aqueous species Ru(C₂O₄)(OH)(H₂O)₃⁻, octahedral, singlet, ligand bound by 2 carboxyl O; ligand, in any protonation state: oxalate / ωB97M-V/SMD//B3LYP-D4 with no outer waters / IAO-derived charge on the ruthenium atom 0.86 e / IAO charge on the oxalate ligand -1.56 e / net IAO charge on coordinated hydroxide -0.70 e / average IAO charge per water ligand 0.13 e / IAO charge on the most positive H 0.428 e